DFT results

At the HSE level, an F-decorated N dangling bond with two Si neighbours near the interface of Si3N4 on the polar surfaces of GaN (a-Si3N4/GaN(000-1) N-face, interface 2, 1.8 Å into the a-Si3N4) (remark: one site in one model; a metastable level; the glass itself may hold the carrier; a lower structure may be missing; the passivant doesn't stay bonded at the defect; the defect moves or rebonds away from this site; the carrier is trapped on other atoms nearby; this method missed its lab check) shows an E_t − E_v (+1/-1), GaN of 0.74 eV.
At the HSE level, V_Al near the interface of coherently strained Al0.25Ga0.75N on GaN(0001) (6.1 Å deep in Al0.25Ga0.75N, from interface 2 (N-polar (000-1) GaN against Al0.25Ga0.75N), 4-fold N coordinated) (remark: one site in one model; a metastable level; the defect moves or rebonds away from this site; a broken-symmetry spin state; this method missed its lab check) shows an E_t − E_v (+2/+1), GaN of 0.94 eV, a depth of the (+2/+1) level below the GaN conduction band minimum of 2.27 eV, an E_t − E_v (+2/+1), Al0.25Ga0.75N of 1.21 eV and a depth of the (+2/+1) level below the Al0.25Ga0.75N conduction band minimum of 2.51 eV.